Simulation summary

## a 5-atom Mn cluster on bare TiN(111), ending in Ti, lowest heaped or upright form
PBEsol results
remark: the slab's magnetism may be an artefact
closest Mn···Mn contact within the cluster: 2.34 angstrom
d_min to surface Ti: 2.49 angstrom
total Bader charge of the cluster: -1.79 e
net Hirshfeld spin moment of the cluster: 9.4 Bohr magnetons
metal–support adhesion energy of the whole cluster, with the free cluster held in its adsorbed shape (positive if bound): 10.71 eV